Simulation summary

With PBEsol, we obtain for Cd4Hg2SeTe5 in No. 156 (+2.4% biaxial strain in the (0001) plane, other dimensions held) an avg. NN distance rNN of 2.815 Å, a shortest Se–neighbor distance in the first coordination shell of 2.698 Å and a longest Se–neighbour distance in the first coordination sphere of 2.778 Å.

With PBE, we obtain for Sc5GaN6 in No. 12 (+1.5% shear strain between [001] and [010]) an avg. NN distance rNN of 2.211 Å, a shortest Sc–neighbor distance in the first coordination shell of 2.211 Å and a longest Sc–neighbour distance in the first coordination sphere of 2.282 Å.

With r2SCAN, we obtain for stannite Cu2HgGeS4 in No. 121 (+2% biaxial strain in the (001) plane, other dimensions held) an avg. NN distance rNN of 2.331 Å, a shortest Ge–neighbor distance in the first coordination shell of 2.274 Å and a longest Ge–neighbour distance in the first coordination sphere of 2.274 Å.

With PBEsol, we obtain for Sr2HfMnO6 in No. 123 (+4.5% uniaxial strain along [100], other dimensions held) (remark: not the ground state) an avg. NN distance rNN of 2.104 Å, a shortest O–neighbor distance in the first coordination shell of 1.834 Å and a longest O–neighbour distance in the first coordination sphere of 2.084 Å.

With PBE+D3(BJ), we obtain for SbVSe4 in No. 187 (on the lattice of SbVS4) an avg. NN distance rNN of 2.601 Å and an average Se-site bond length (3 nearest neighbors) of 2.601 Å.

With PBEsol, we obtain for SrPbZr2O6 in No. 38 (on the lattice of CaPbZr2O6) an avg. NN distance rNN of 2.126 Å and an average Sr-site bond length (8 nearest neighbors) of 2.693 Å.

Calculations on Mn3Fe3Sn2N2 in P-4m2 (+1.6% biaxial strain in the (100) plane, other dimensions held) with PBE yield an avg. NN distance rNN of 2.132 Å, a shortest Fe–neighbor distance in the first coordination shell of 1.955 Å and a longest Fe–neighbour distance in the first coordination sphere of 1.986 Å.

Calculations on a two-dimensional (2D) nanosheet of CdI2 (-1.5% biaxial strain in its plane) with PBEsol yield an avg. NN distance rNN of 2.962 Å, a thickness t measured between outermost atomic centres of 3.473 Å, a shortest Cd–neighbor distance in the first coordination shell of 2.962 Å and a longest Cd–neighbour distance in the first coordination sphere of 2.962 Å.

Calculations on MgPb4S3Se2 in No. 8 (+1.5% shear strain between [001] and [010]) with r2SCAN yield an avg. NN distance rNN of 2.787 Å, a shortest S–neighbor distance in the first coordination shell of 2.626 Å and a longest S–neighbour distance in the first coordination sphere of 3.167 Å.

With PBEsol, we obtain for a sheet of Ga2SeS an avg. NN distance rNN of 2.395 Å, a thickness t measured between outermost atomic centres of 4.698 Å, an a-axis length of 3.653 Å and an average Ga-site bond length (4 nearest neighbors) of 2.405 Å.

With PBE, we obtain for ordered Pt2Ge0.5Si0.5 in No. 187 (on the lattice of Ru4GeSi) an avg. NN distance rNN of 2.512 Å and a d_avg (Pt site to first-shell neighbours) of 2.728 Å.

With PBE, we obtain for Sr2Au3Sb3O8 in No. 155 (on the lattice of Ba2Au3Sb3O8) an avg. NN distance rNN of 2.275 Å and an average Sr-site bond length (8 nearest neighbors) of 2.790 Å.

With PBE, we obtain for Cu6InBi in Pmm2 (+3% biaxial strain in the (001) plane, other dimensions held) an avg. NN distance rNN of 2.646 Å, a shortest Cu–neighbor distance in the first coordination shell of 2.520 Å and a longest Cu–neighbour distance in the first coordination sphere of 3.306 Å.

Calculations on B2 CaCd (on the lattice of CaIn) with PBE yield an avg. NN distance rNN of 3.352 Å and an average Cd-site bond length (8 nearest neighbors) of 3.352 Å.

With PBE, we obtain for KYCr2O6 in No. 123 (on the lattice of RbYCr2O6) an avg. NN distance rNN of 2.053 Å and an average K-site bond length (12 nearest neighbors) of 2.823 Å.

With PBEsol, we obtain for CaAgAs in No. 194 (on the lattice of SrAgAs) an avg. NN distance rNN of 2.835 Å and an average Ca-site bond length (12 nearest neighbors) of 3.320 Å.

Calculations on a two-dimensional (2D) nanosheet of TiMoSe4 (on the lattice of WMoSe4) with PBEsol yield an avg. NN distance rNN of 2.509 Å, a thickness t measured between outermost atomic centres of 3.368 Å and an average Ti-site bond length (6 nearest neighbors) of 2.526 Å.

With PBEsol, we obtain for In2AlN3 in No. 164 (+2.4% uniaxial strain along [11-20], other dimensions held) an avg. NN distance rNN of 2.213 Å, a shortest N–neighbor distance in the first coordination shell of 2.105 Å and a longest N–neighbour distance in the first coordination sphere of 2.330 Å.

Calculations on PbSi7C8 in No. 160 (+1% biaxial strain in the (0001) plane, other dimensions held) with PBEsol yield an avg. NN distance rNN of 1.901 Å, a shortest Pb–neighbor distance in the first coordination shell of 2.120 Å and a longest Pb–neighbour distance in the first coordination sphere of 2.292 Å.

Calculations on ordered GeS0.5Se0.5 in No. 26 (+3% biaxial strain in the (001) plane, other dimensions held) with rev-vdW-DF2 yield an avg. NN distance rNN of 2.498 Å, a shortest S–neighbor distance in the first coordination shell of 2.430 Å and a longest S–neighbour distance in the first coordination sphere of 2.522 Å.

With PBE, we obtain for Cd3HgZn2Se6 in No. 156 (+1.5% biaxial strain in the (0001) plane, other dimensions held) an avg. NN distance rNN of 2.607 Å, a shortest Hg–neighbor distance in the first coordination shell of 2.702 Å and a longest Hg–neighbour distance in the first coordination sphere of 2.718 Å.

Calculations on FeB-type YNi (+1.6% biaxial strain in the (001) plane, other dimensions held) with PBEsol yield an avg. NN distance rNN of 2.662 Å, a shortest Y–neighbor distance in the first coordination shell of 2.830 Å and a longest Y–neighbour distance in the first coordination sphere of 2.948 Å.

With PBE+D3(BJ), we obtain for ordered GaSe0.75S0.25 in No. 156 an avg. NN distance rNN of 2.436 Å, an a-axis length of 3.727 Å, a cell parameter along the c axis of 15.71 Å and an average Ga-site bond length (4 nearest neighbors) of 2.444 Å.

With PBE, we obtain for NiAs2 in No. 205 (on the lattice of PtAs2) an avg. NN distance rNN of 2.520 Å and an average Ni-site bond length (6 nearest neighbors) of 2.520 Å.

With r2SCAN, we obtain for Ti3Nb2Ru5 in No. 10 (+1.6% uniaxial strain along [100], other dimensions held) an avg. NN distance rNN of 2.677 Å, a shortest Ti–neighbor distance in the first coordination shell of 2.652 Å and a longest Ti–neighbour distance in the first coordination sphere of 2.719 Å.

Calculations on W2MoO9 in No. 65 (+2% uniaxial strain along [010], other dimensions held) with PBEsol yield an avg. NN distance rNN of 1.908 Å, a shortest O–neighbor distance in the first coordination shell of 1.901 Å and a longest O–neighbour distance in the first coordination sphere of 1.929 Å.

With r2SCAN, we obtain for Ti3Se4 in C2/m (+3% shear strain between [001] and [010]) an avg. NN distance rNN of 2.582 Å, a shortest Ti–neighbor distance in the first coordination shell of 2.540 Å and a longest Ti–neighbour distance in the first coordination sphere of 2.734 Å.

Calculations on Ba2SnTiO6 in No. 225 (+2% biaxial strain in the (001) plane, other dimensions held) with PBE yield an avg. NN distance rNN of 2.209 Å, a shortest Ti–neighbor distance in the first coordination shell of 1.992 Å and a longest Ti–neighbour distance in the first coordination sphere of 2.037 Å.

Calculations on ordered Ge0.25Si0.75O2 in No. 65 (+3% biaxial strain in the (001) plane, other dimensions held) with PBEsol yield an avg. NN distance rNN of 1.791 Å, a shortest Si–neighbor distance in the first coordination shell of 1.774 Å and a longest Si–neighbour distance in the first coordination sphere of 1.927 Å.

With PBEsol, we obtain for a two-dimensional (2D) nanosheet of ZrSnN2Cl2 (-1% biaxial strain in its plane) an avg. NN distance rNN of 2.291 Å, a thickness t measured between outermost atomic centres of 6.479 Å, a shortest N–neighbor distance in the first coordination shell of 2.072 Å and a longest N–neighbour distance in the first coordination sphere of 2.333 Å.

With r²SCAN+D3(BJ), we obtain for PI3 in No. 148 (at 8 GPa) (remark: doubtful) an avg. NN distance rNN of 2.625 Å, a shortest I–neighbor distance in the first coordination shell of 2.625 Å and a longest I–neighbour distance in the first coordination sphere of 2.625 Å.

Calculations on IrPdGeSi in Pm (+2.4% biaxial strain in the (100) plane, other dimensions held) with LDA yield an avg. NN distance rNN of 2.439 Å, a shortest Pd–neighbor distance in the first coordination shell of 2.435 Å and a longest Pd–neighbour distance in the first coordination sphere of 3.067 Å.